trigonal AlGa7Se5Te3 (space group P3m1, #156)
functional: DFT-LDA
remark: doubtful: it includes the strain energy of another functional's geometry
E_form: -0.44 eV per atom

orthorhombic Fe4GeSiZr (space group Cmmm, #65)
functional: GGA-PBEsol
E_form: -0.48 eV per atom

tetragonal BrIO2Y2 (space group P4mm, #99), two-dimensional crystal, 1-layer
functional: DFT-LDA
E_form: -3.24 eV per atom

rhombohedral LuLaO2 (lutetium lanthanum oxide) (space group R-3m, #166)
functional: GGA-PBEsol
E_form: -2.97 eV per atom

BaSrIn2P2 (space group Imma)
functional: GGA-PBEsol
E_form: -0.69 eV per atom

cubic SnCoGe (tin cobalt germanide) (space group F-43m, #216)
functional: DFT-LDA
remark: doubtful: it includes the strain energy of another functional's geometry
E_form: -0.15 eV per atom

trigonal TaMoAs2 (tantalum molybdenum arsenide) (space group P-3m1, #164)
functional: MACE-MPA-0 (machine-learned potential)
E_form: -0.30 eV per atom

rhombohedral Sn3TiTe8 (tin titanium telluride) (space group R-3m, #166)
functional: DFT-LDA
remark: doubtful: it includes the strain energy of another functional's geometry
E_form: -0.23 eV per atom

tetragonal ordered In0.6Ga0.4P (space group I-4m2, #119)
functional: PET-OMAD-S (machine-learned potential)
E_form: -0.26 eV per atom

tetragonal intermetallic Sc4IrBi2 (space group I4/mcm, #140)
functional: HSE
remark: doubtful: it includes the strain energy of another functional's geometry
E_form: -0.91 eV per atom

Zn2TiO4 (space group P4322)
functional: MACE-MPA-0 (machine-learned potential)
E_form: -2.25 eV per atom
experimental value: formation enthalpy = -1649.8 kJ/mol (tetragonal, 298 K)

tetragonal intermetallic Fe4Co3 (space group I4/mmm, #139)
functional: optPBE-vdW
remark: doubtful: it includes the strain energy of another functional's geometry
E_form: -0.04 eV per atom

VRh4Pt4 (space group I4/mmm)
functional: PET-MAD-S 1.6 (machine-learned potential)
E_form: -0.30 eV per atom

monoclinic S4Se6Sn3Ti2 (space group Cm, #8), two-dimensional crystal, 1-layer
functional: rev-vdW-DF2
remark: doubtful: it includes the strain energy of another functional's geometry
E_form: -0.64 eV per atom

orthorhombic ZnTaNbN4 (zinc tantalum niobium nitride) (space group Imma, #74)
functional: MACE-MPA-0 (machine-learned potential)
E_form: -0.74 eV per atom

orthorhombic TaVO5 (tantalum vanadium oxide) (space group Pnma, #62)
functional: r2SCAN+D3(BJ)
E_form: -2.81 eV per atom

monoclinic Ag2In2STe3 (space group C2, #5)
functional: DFT-LDA
remark: doubtful: it includes the strain energy of another functional's geometry
E_form: -0.24 eV per atom

orthorhombic CdPtGe (cadmium platinum germanide) (space group Pnma, #62)
functional: OFR2
remark: doubtful: it includes the strain energy of another functional's geometry
E_form: -0.32 eV per atom

tetragonal BeZnS2 (beryllium zinc sulfide) (space group I-42d, #122)
functional: HSE
E_form: -1.04 eV per atom

tetragonal CaGe2N4Zn (space group I-4, #82)
functional: r²SCAN
E_form: -0.47 eV per atom

monoclinic SrCa2V2O8 (strontium calcium vanadium oxide) (space group C2/m, #12)
functional: DFT-LDA
remark: doubtful: it includes the strain energy of another functional's geometry
E_form: -3.26 eV per atom

rhombohedral intermetallic Ca2Mg3Pd (space group R-3m, #166)
functional: MS-B86bl
remark: doubtful: it includes the strain energy of another functional's geometry
E_form: -0.26 eV per atom

NbRu3Ge2 (space group P4/mmm)
functional: HSE
remark: doubtful: it includes the strain energy of another functional's geometry
E_form: -0.41 eV per atom

monoclinic AuLa2OP2 (space group C2/m, #12)
functional: MACE-MPA-0 (machine-learned potential)
E_form: -1.83 eV per atom